DFT results

orthorhombic NbInBi₂O₇ in Imma | HSE06 | theoretical VBM–CBM gap: 3.10 eV; vs experiment: NbInBi2O7 (Fd-3m): optical gap 2.7 eV (powder, diffuse reflectance)
triclinic Ce₂RbBr₈ in P-1 | r²SCAN+U | plasma energy ħω_p: 0.16 eV | root-mean-square Fermi velocity: 0.19 ×10⁵ m/s | ρλ: 423 ×10⁻¹⁶ Ω m² | minimum plasma energy ħω_p: 0.03 eV | Drude plasma energy (maximum over directions): 0.23 eV | ρλ product along the best axis: 208 ×10⁻¹⁶ Ω m²